DFT results

| crystal | functional | result |
|---|---|---|
| F-43m ZnSe(100) on Fm-3m CaS(100) | r2SCAN+rVV10 with HSE06 band edges | valence band step from CaS to ZnSe 0.88 eV; conduction band step from CaS to ZnSe -0.17 eV |
| Pbam PbZrO₃ (011) covered by P2₁/c Pb₂O₃ (102̄) | r2SCAN+rVV10 with HSE06 band edges | valence band step from PbZrO₃ to Pb₂O₃ 0.12 eV; conduction band step from PbZrO₃ to Pb₂O₃ -1.43 eV |